DFT results

r2SCANh run on ordered ZnSe0.5Te0.5 (space group P3m1, trigonal) finished: calculated smallest direct gap = 1.522 eV; vs experiment: ZnSe0.5Te0.5 (alloy, F-43m): band gap = 2.12 eV
PBE0@PBE run on GaAlIn2N4 (space group P3m1, trigonal) finished: calculated smallest direct gap = 2.360 eV
HSE06@PBE run on BAlN2 (space group P3m1, trigonal) finished: calculated smallest direct gap = 6.515 eV
HSE06@PBE run on Hf2CaBaO6 (space group Pm, monoclinic), +2.25% uniaxial strain along [010], other dimensions held finished: calculated smallest direct gap = 5.563 eV
PBE0@PBE run on Al4Ga2AsPSb4 (space group P3m1, trigonal), -0.8% biaxial strain in the (0001) plane finished: calculated smallest direct gap = 1.362 eV
GW (G0W0 from PBEsol) run on TiSiC2 (space group R3m, rhombohedral) finished: calculated smallest direct gap = 1.951 eV
revPBE run on BiSb3Te6, 2D sheet finished: calculated smallest direct gap = 0.945 eV
r2SCAN run on ZrMoO5 (space group I4mm), at 12 GPa finished: calculated smallest direct gap = 1.566 eV